First-principles data

YAG (Y3Al5O12) (space group Ia-3d, cubic), Cl interstitial defect (Cl(i)) by r2SCAN (remark: the guest may have taken a host atom's site) -> shortest Cl–Al separation, defect charge +2 2.31 Å, shortest Cl–Al separation, defect charge +1 2.26 Å, shortest Cl–Al separation, defect charge 0 2.28 Å